Calculated properties

HSE06 predicts that Fe$_2$AsTe (P6$_3$/mmc) has a calculated band gap of 0.00 eV.

HSE06+D3(BJ) predicts that ReWZr$_2$S$_8$ (P3m1) has a density of states within about 0.4 eV of the Fermi level of 0.248 states/eV per atom.

r2SCAN gives TaRh2 (C2/m) a density of states within about 0.2 eV of the Fermi level of 0.604 states/eV per atom and an energy relative to the Pnma structure of 14.17 meV/atom.

MS2 gives LuAl$_2$CNO (R$\bar{3}$m) (remark: doubtful: it includes the strain energy of another functional's geometry) a formation energy of -1.68 eV/atom.